Computed values

short-circuited Pt(111)/wurtzite AlN(0001)/Pt(111) capacitor, 8 cation planes thick, fcc Pt strained to fit the film, abrupt single-domain model, with 1/3 H added for each outermost cation at its top interface, polarized toward the top interface, planes counted from the interface that the polarization points away from by r2SCAN+rVV10 (remark: not checked against measurements; an electrode reconstructed) -> DOS at the Fermi level in cation layer 1 0.0063 per eV per cation, DOS at the Fermi level in cation layer 2 0.0012 per eV per cation, DOS at the Fermi level in cation layer 3 0.00013 per eV per cation, DOS at the Fermi level in cation layer 4 2.3e-05 per eV per cation, DOS at the Fermi level in cation layer 5 5.7e-05 per eV per cation, DOS at the Fermi level in cation layer 6 0.00030 per eV per cation
short-circuited TiN(111)/Pca2_1-Hf0.5Zr0.5O2(001)/TiN(111) heterostructure with each electrode terminated by its Ti plane, 8 cation planes thick, ordered alloy, rock-salt TiN strained to fit the film, abrupt single-domain model, polarization counted from cubic fluorite, polarized from bottom to top, with one O vacancy between cation planes 5 and 6 from the bottom, on a site that is threefold in the bulk, one per 79 Å², neutral cell, planes counted from the interface that the polarization points away from by r2SCAN+rVV10 (remark: not checked against measurements; the film became distorted at an interface) -> DOS at the Fermi level in cation layer 1 0.23 per eV per cation, DOS at the Fermi level in cation layer 2 0.014 per eV per cation, DOS at the Fermi level in cation layer 3 0.0020 per eV per cation, DOS at the Fermi level in cation layer 4 0.00065 per eV per cation, DOS at the Fermi level in cation layer 5 0.0025 per eV per cation, DOS at the Fermi level in cation layer 6 0.016 per eV per cation